HfZrMoPt in P4mm / SevenNet-0 (machine-learned potential) / enthalpy of formation -0.70 eV/atom
Au1 C1 Ir1 Y2 in P4/mmm / HSE06 / density of states within about 0.4 eV of the Fermi energy 0.267 states/eV per atom
fergusonite LuNbO4 in C2/c, +0.8% uniaxial strain along [100] / r2SCAN+D3(BJ)-ATM / calculated smallest direct gap 4.189 eV
Ta4AlW5 in P4/mmm, -1% biaxial strain in the (001) plane / SevenNet-0 (machine-learned potential) / ΔE vs. the undeformed cell 1.764 meV per atom / average in-plane stress (σxx + σyy)/2 (tensile > 0) -1.603 GPa